Hf₂NbMn₉ (R3̄m) was studied in r²SCAN, where its formation enthalpy equals 0.0 eV per atom.

Zr₆MoBi₂ (P6̄2m) was studied in r²SCAN, where its Bi 6p electron count per atom (filled states) equals 3.6 and its E_F-referenced center of mass of the occupied Bi 6p partial DOS equals -3.51 eV.

Within r2SCAN+rVV10, Zn2SnSb2 (I4cm) is found to have a ratio of absorption cross-section to particle volume for a small sphere suspended in water at wavelengths of 400 to 700 nm of 9.7 μm²/μm³ and a ratio of absorption cross-section to particle volume for a small sphere suspended in water at wavelengths of 700 to 1350 nm of 4.0 μm²/μm³.

BaAuPuTe3 (Cmcm) was studied in r2SCAN+rVV10, where its Au–Te nearest-neighbor distance equals 2.76 Å, its Pu–Te nearest-neighbor distance equals 3.11 Å and its Ba–Te nearest-neighbor distance equals 3.48 Å.

Within r2SCAN+U+rVV10, Rb2NiI5 (I4mm) is found to have a N(E_F) with SOC of 0.13 per eV per atom.

HfIn (P4/mmm) was studied in r²SCAN, where its Hf 5d PDOS at E_F (states/eV/Hf atom) equals 0.81, its In 5s PDOS at E_F (states/eV/In atom) equals 0.020 and its In 5p PDOS at E_F (states/eV/In atom) equals 0.16.

The Mössbauer signal from 99Ru nuclei in Y₄Ru₃Pd (P4/mmm) was studied in r²SCAN, where its average isomer shift relative to Ru metal equals -0.19 mm/s.

Within r²SCAN, ZnCO3 (Pnma) is found to have a hydrostatic bulk modulus of 127 GPa. When ZnCO3 (R-3c) is measured, the bulk modulus is 124 GPa.

Within r²SCAN, Ir2Cu3Zn4 (C2/m) is found to have an imaginary part of the dielectric constant due to interband transitions at 0.5 eV of 100, an imaginary part of the dielectric constant due to interband transitions at 0.75 eV of 48, an imaginary part of the dielectric constant due to interband transitions at 1 eV of 32, an imaginary part of the dielectric constant due to interband transitions at 1.25 eV of 29, an imaginary part of the dielectric constant due to interband transitions at 1.5 eV of 25 and an imaginary part of the dielectric constant due to interband transitions at 2 eV of 18.

Within r²SCAN, CsCu₂H₃ (Cmcm) is found to have an avg. Bader vol. (Cs) of 41.0 Å3, an avg. Bader vol. (Cu) of 16.5 Å3 and an avg. Bader vol. (H) of 9.9 Å3.

Within r²SCAN, YSc₂InO (P4/mmm) is found to have an elastic modulus c11 of 158 GPa, an elastic modulus c12 of 87.1 GPa, an elastic modulus c13 of 51.4 GPa, an elastic modulus c33 of 182 GPa, an elastic modulus c44 of 55.1 GPa and an elastic modulus c66 of 75.6 GPa.

Ce2N2Te (I4/mmm) was studied in r²SCAN, where its Ce 5d electron count per atom (filled states) equals 1.9, its band center ε_5d − E_VBM of occupied Ce states equals -3.04 eV, its Ce 4f electron count per atom (filled states) equals 1.0, its band center ε_4f − E_VBM of occupied Ce states equals -1.44 eV, its N 2p electron count per atom (filled states) equals 3.7 and its band center ε_2p − E_VBM of occupied N states equals -2.29 eV.

Within r²SCAN, Ca₂RuF₈ (C2/m) is found to have an electron effective mass for density of states calculations of 28 m_e, a 300 K effective density of conduction-band states N_C of 3.6e+21 cm⁻³, a spacing of the two lowest conduction bands in the spin channel of the CBM of 0.02 eV, a density-of-states mass m_d* for holes of 28 m_e, a 300 K effective density of valence-band states N_V of 3.6e+21 cm⁻³ and an E(VB) − E(VB−1) in the spin channel of the valence-band maximum of 0.72 eV.

Within r2SCAN+rVV10, C₂₀H₂₀I₃N₄O₂Re (P1̄) is found to have an elastic modulus c24 of 3.1 GPa, an elastic modulus c25 of -0.6 GPa, an elastic modulus c26 of -1.6 GPa, an elastic modulus c34 of -5.9 GPa, an elastic modulus c35 of 1.9 GPa and an elastic modulus c36 of 0.1 GPa.

Within r²SCAN, LaPdGa₆ (P4/mmm) is found to have a ratio of absorption cross-section to particle volume for a small sphere suspended in water at wavelengths of 400 to 700 nm of 12 μm²/μm³ and a ratio of absorption cross-section to particle volume for a small sphere suspended in water at wavelengths of 700 to 1350 nm of 5.1 μm²/μm³.

Within r²SCAN, MgRu₂Al₁₀ (Cmcm) is found to have a Ru–Al nearest-neighbor distance of 2.54 Å, a first-neighbor distance r(Al–Al) of 2.61 Å and a Mg–Al nearest-neighbor distance of 3.04 Å.